PdSe (P42/m), +3% biaxial strain in the (001) plane
functional: DFT (PBE)
strain normal to the (001) plane: -2.991 %

CTiZr2 (P6_3/mmc)
functional: DFT (PBEsol)
density: 5.957 g/cm³
mean distance to the nearest neighbour: 2.476 Å
lattice constant a: 3.219 Å
lattice constant c: 15.06 Å
mean distance from the Ti site to its 12 nearest neighbours: 3.146 Å

ZrTi3O8 (Cmmm)
functional: DFT (PBE)
energy of formation: -3.08 eV/atom

Ga3In2Sb5 (R3m)
functional: MACE-MPA-0 (machine-learned potential)
elastic constant C44: 18.45 GPa
Poisson's ratio (Hill average): 0.295
Vickers hardness (empirical estimate): 3.237 GPa
longitudinal speed of sound in a polycrystal: 3.703 km/s
transverse speed of sound in a polycrystal: 1.995 km/s
elastic Debye temperature: 208.2 K